Simulation summary

Q: What does hybrid DFT (HSE06) give for Ca₂GeS₄ in P2₁/m (on the lattice of Sr2GeS4)?
A: The mean nearest-neighbor separation is 2.403 Å and the average Ca-site bond length (6 nearest neighbors) is 3.025 Å.

Q: What does DFT (r2SCAN) give for WNi7 in P-6m2?
A: The lattice constant a is 5.012 Å, the cell length c is 4.066 Å, the D_calc is 11.17 g/cm^3, the mean nearest-neighbor separation is 2.479 Å, the shortest bond length from Ni to its first coordination sphere is 2.459 Å and the distance from Ni to its farthest first-shell neighbor is 2.552 Å.

Task: estimate the rev-vdW-DF2 result for Al5PtNi2 in I4/mmm.
Answer: calculated band gap 0.00 eV

Task: estimate the DFT (r2SCAN) result for Sc4IrAg2Zn in R-3m.
Answer: formation enthalpy -0.55 eV/atom

Task: estimate the SCAN result for Cs₂CuBrCl₆ in I4/mmm (remark: doubtful: it includes the strain energy of another functional's geometry).
Answer: formation enthalpy -1.28 eV/atom

Q: What does PET-OMat-S (machine-learned potential) give for TaNbCo₄ in P3̄m1?
A: The formation enthalpy is -0.18 eV/atom.

Task: estimate the hybrid DFT (HSE06) result for ZnZr₄In₅ in P4/mmm (on the lattice of MgZr4In5).
Answer: calculated band gap 0.00 eV

Task: estimate the DFT (PBEsol) result for Ce₂AgAuSi₂ in P3m1.
Answer: total magnetic moment per atom 0.31 μB per atom

Q: What does hybrid DFT (HSE06) give for IrRh₂CoAl₄ in R3̄m?
A: The density of states within about 0.2 eV of the Fermi energy is 0.219 states/eV per atom.

Q: What does DFT (r2SCAN) give for Ag₂GaBSe₄ in Aem2?
A: The electron band mass is 0.11 m_e.

Q: What does GAM give for VCdBr₄ in C2/m (spins up-up-down)?
A: The total magnetic moment per atom is 0.17 μB per atom.

Task: estimate the GFN1-xTB (tight binding) result for 3R-MoSe₂ in R3m (+2% uniaxial strain along [0001]) (remark: doubtful: it relaxed to a cell whose proportions differ from the given one's by over 8%).
Answer: mean atomic volume 20.5 Å³ per atom

Q: What does DFT (r2SCAN) give for Ir₇Cd in Fm3̄m?
A: The D_calc is 20.64 g/cm^3, the mean nearest-neighbor separation is 2.747 Å, the lattice constant a is 7.771 Å and the average Cd-site bond length (12 nearest neighbors) is 2.747 Å.

Q: What does DFT (PBEsol) give for Sc₅Bi₄S in I4/mmm?
A: The density of states within about 0.2 eV of the Fermi energy is 0.317 states/eV per atom.

Task: estimate the DFT (r2SCAN) result for TiTaRe₄ in F4̄3m (on the lattice of TiTaCr4).
Answer: mean nearest-neighbor separation 2.555 Å and average Re-site bond length (6 nearest neighbors) 2.419 Å

Task: estimate the DFT (r2SCAN) result for VZrCN in P4mm.
Answer: D_calc 6.401 g/cm^3, mean nearest-neighbor separation 2.084 Å, lattice constant a 3.140 Å, cell length c 8.852 Å and average V-site bond length (6 nearest neighbors) 2.189 Å

Q: What does hybrid DFT (HSE06) give for TiW2Al6 in C222?
A: The density of states within about 0.2 eV of the Fermi energy is 0.483 states/eV per atom.

Task: estimate the TASK result for KZnCoH6 in P312.
Answer: electron band mass 1.23 m_e

Q: What does DFT (r2SCAN) give for Ni₂Co₃RuSi₄ in Fmm2?
A: The D_calc is 7.048 g/cm^3, the mean nearest-neighbor separation is 2.290 Å, the lattice constant a is 7.421 Å, the lattice parameter b is 9.982 Å and the cell length c is 12.92 Å.

Q: What does DFT (PBEsol) give for TaRhCoZn in F-43m (+1.2% biaxial strain in the (110) plane)?
A: The orbital magnetic moment of the most magnetic element is 0.021 μB, the E(ε) − E(0) is 3.505 meV atom⁻¹ and the half-trace of the in-plane stress tensor (compression negative) is 3.561 GPa.

Q: What does hybrid DFT (HSE06) give for Al₂Ga₂S₅Se in C2?
A: The calculated smallest direct gap is 2.347 eV and the directionally averaged hole effective mass (harmonic mean) is 0.616 m_e.

Q: What does SCAN give for RhGa₂ in P4/mmm?
A: The density of states within about 0.2 eV of the Fermi energy is 0.421 states/eV per atom and the average v_F is 7.124 10⁵ m/s.

Task: estimate the hybrid DFT (HSE06) result for Y₂MnZrS₆ in R3 (spins up-up-down).
Answer: calculated band gap 2.42 eV

Q: What does WC give for rambergite (MnS) (at 6 GPa) (remark: not the ground state)?
A: The density of states within about 0.2 eV of the Fermi energy is 0.695 states/eV per atom, the average v_F is 2.771 10⁵ m/s and the largest on-site spin moment is 0.000 μB.
Experiment gives MnS (wurtzite, P63mc) at ambient pressure an ordered moment of 5 μB (for Mn).